Simulation summary

Task: estimate the hybrid DFT (HSE06) result for the (11-20) face of rhombohedral Ba2PtCu (space group R3m) (6.7 Å film).
Answer: work function 2.5 eV